* magnesium telluride (F4̄3m), O on the Te site (O_Te): r²SCAN+rVV10 with HSE06 band edges full width at half maximum of the emission band at 300 K for hole capture at charge -1 0.26 eV